First-principles data

At the GGA-PBEsol level, triclinic Mo8O15N (P1) (wavelength: 555, thickness: 200) shows a least plasma energy over polarisations of 2.13 eV, a ratio of the second-greatest to the greatest of the three principal plasma energies of 0.86, a reflectance at 555 nm of 21 %, a plasmonic quality −ε1/ε2 at 555 nm of 0.00, a lightness L* of 55 and a redness a* of 10.
According to TASK, Li8Mg4Hg3ZnP8 (P-4) has a theoretical band gap of 2.09 eV.
At the r2SCAN+rVV10 level, monoclinic Mo4S7 (Pm) shows a net magnetic moment of 0.00 μB/atom.
At the r²SCAN level, cubic Nb6IrSi (F4132) shows a density of 9.62 g/cm³, an energy above competing phases of 44 meV/atom, a cohesive energy of 6.74 eV/atom and a states at Fermi level of 0.87 per eV per atom.